Computed values

Compound & System & Method & Remark & Rh 3d5/2 BE (vs. EF, one-point calibration to experiment) [eV] & Rh 3d5/2 binding energy shift relative to the substrate peak [eV] \\
\hline
bare Rh(111) & surface Rh atom (bonded to 9 Rh, and to Cl and Ta of the adsorbate; 0.1 Å above the adsorbate-free surface's top heavy atom; one of 2 alike) beside the adsorbed product of the step TaCl5 → TaCl4* + Cl*, coverage 1.01 per nm² & PBEsol ΔSCF on r2SCAN+rVV10 geometries & its lab check passed, but had no case like this; the product may have lower forms & 306.95 & -0.27 \\